Within DFT (PBEsol), Ba₄S₃O (Pm3̄m) is found to have an average electron effective mass of 0.44 mₑ.